{"compound": "rock-salt cadmium(II) telluride", "method": "LDA", "remark": "doubtful: it includes the strain energy of another functional's geometry", "energy relative to the zinc blende structure [meV/atom]": 100.6}
{"compound": "hexagonal cadmium(II) selenide", "method": "GGA-PBEsol", "energy relative to the zinc blende structure [meV/atom]": 1.20}
{"compound": "4H-ZnS", "space_group": "P63mc", "system": "started as P63mc", "method": "PW91", "energy relative to the zinc blende structure [meV/atom]": 1.61}
{"compound": "wurtzite zinc monoselenide", "space_group": "P63mc, No. 186", "method": "r2SCAN+D3(BJ)", "energy relative to the zinc blende structure [meV/atom]": 4.72}
{"compound": "wurtzite carborundum", "system": "started as wurtzite", "method": "GGA-PBEsol", "energy relative to the zinc blende structure [meV/atom]": 2.03}
{"compound": "boron nitride", "space_group": "P63/mmc, No. 194", "method": "r2SCAN+D3(BJ)", "energy relative to the zinc blende structure [meV/atom]": 1872}
{"compound": "boron monophosphide", "space_group": "P63/mmc, No. 194", "method": "GGA-PBE", "remark": "doubtful: it includes the strain energy of another functional's geometry", "energy relative to the zinc blende structure [meV/atom]": 1218}